SrMg6In6 [C2/m], neutral In interstitial, 26-atom cell by r²SCAN => maximum host-atom displacement 1.286 angstrom